Calculated properties

compound  system  functional  remark  log10(kf/s⁻¹) at 200 °C  log10(kf/s⁻¹) at 300 °C  log10(kf/s⁻¹) at 400 °C
reaction Ru(cymene)(tmm)* → Ru(tmm)* + cymene* on Ru(0001) precovered with 10.1 H per nm²  1.59 nm² cell, cymene: p-cymene, tmm: trimethylenemethane  harmonic transition-state theory on optB88-vdW//rev-vdW-DF2  the same calculation in rev-vdW-DF2 missed its lab check on clean surfaces' barriers; the search may have missed a lower arrangement of the layer; DFT didn't follow the whole path; may be too fast, as any rise to the separated fragments isn't counted  2.6  4.4  5.7